GaF₃ in its bulk form (R-3c), etch reaction GaF3(s) + CF3COOH(g) → GaF2(CF3COO)(g) + HF(g) | rev-vdW-DF2//r²SCAN+rVV10 (remark: only r2SCAN+rVV10 has a lab check's verdict) | net reaction energy per atom removed 1.95 eV
α-AlF3(01-12) at its fivefold site, reaction Al* + 3 F* + 3 Htfac(g) → Al vacancy + Al(tfac)3(g) + 3 HF(g) (tfac = trifluoroacetylacetonate) at a top Al atom (originally bonded to 5 F), 1.92 nm² cell | RPBE//r²SCAN+rVV10 (remark: r2SCAN+rVV10 missed its lab check on which materials etch) | net reaction energy per atom removed 2.99 eV
SnF4(001), reaction Sn* + 4 F* + 2 Si(CH3)3(OCH3)(g) → Sn vacancy + SnF2(OCH3)2(g) + 2 SiF(CH3)3(g) at a top Sn atom (originally bonded to 6 F), 1.65 nm² cell | RPBE//r²SCAN+rVV10 (remark: r2SCAN+rVV10 missed its lab check on which materials etch) | net reaction energy per atom removed 0.81 eV
HfF₄ in its bulk form (C2/c), etch reaction HfF4(s) + 2 N2H4(g) → HfF4(N2H4)2(g) | rev-vdW-DF2//r²SCAN+rVV10 (remark: only r2SCAN+rVV10 has a lab check's verdict) | net reaction energy per atom removed -0.09 eV
ZrF₄ in its bulk form (C2/c), etch reaction ZrF4(s) + iPrOH(g) → ZrF3(OiPr)(g) + HF(g) | rev-vdW-DF2//r²SCAN+rVV10 (remark: only r2SCAN+rVV10 has a lab check's verdict) | net reaction energy per atom removed 2.21 eV
bulk MnCl2 (R-3m), etch reaction MnCl2(s) + 2 NMe3(g) → MnCl2(NMe3)2(g) | rev-vdW-DF2//r²SCAN+rVV10 (remark: only r2SCAN+rVV10 has a lab check's verdict) | net reaction energy per atom removed -0.18 eV
ScF₃(100) surface at a six-coordinate site, reaction Sc* + 3 F* + 3 HNMe2(g) → Sc vacancy + Sc(NMe2)3(g) + 3 HF(g) at a top Sc atom (originally bonded to 6 F), 1.62 nm² supercell | r²SCAN+rVV10 (remark: this method missed its lab check on which materials etch; includes a rearrangement of the surface; the vacancy's form may be peculiar to r2SCAN+rVV10) | net reaction energy per atom removed 8.67 eV
amorphous HfOF₂ (a-HfOF₂), reaction Hf* + 4 F* + 2 PMe3(g) → Hf vacancy + HfF4(PMe3)2(g) at a top Hf atom (originally bonded to 6 F), 1.39 nm² supercell | HSE06-D3(BJ)//r²SCAN+rVV10 (remark: not checked against measurements; one site of one small amorphous model) | net reaction energy per atom removed 0.81 eV